Computed values

| Compound | Space group | Functional | dip position in the reflection spectrum [nm] | R at the reflectance dip [%] |
|---|---|---|---|---|
| CaZrP2 | R-3m, #166 | r²SCAN | 440 | 26 |
| CaCu2Sb2 | I4/mmm, #139 | r²SCAN | 720 | 42 |
| TiRuPdAl | P4mm, #99 | r²SCAN | 540 | 47 |
| VAlGe | P4/nmm | r²SCAN | 540 | 44 |
| LaPd | Cmcm, #63 | r²SCAN | 460 | 38 |
| RbCuBr3 | I4/mmm, #139 | r²SCAN+U+rVV10 | 410 | 2 |
| Sc2MnPtC | P4/mmm, #123 | r²SCAN | 490 | 38 |
| Ti4Ta2Nb2W | P-1, #2 | r²SCAN | 530 | 47 |
| Ca3Zn2In | Cmmm, #65 | r²SCAN | 630 | 53 |
| ScMnPt6 | P4/mmm, #123 | r²SCAN | 690 | 54 |
| Ni2ZrSi | P63/mmc, #194 | r²SCAN | 660 | 39 |
| La8P3Se4S | R-3m, #166 | r²SCAN+rVV10 | 680 | 5 |
| Mg2Pt3Sn2 | R3m, #160 | r²SCAN | 460 | 38 |
| CaPd2Sb2 | P4/nmm | r²SCAN | 480 | 25 |
| Mg2Ga4Al | I4/mmm, #139 | r²SCAN | 700 | 62 |
| Y3Zn9In2 | Immm, #71 | r²SCAN | 410 | 50 |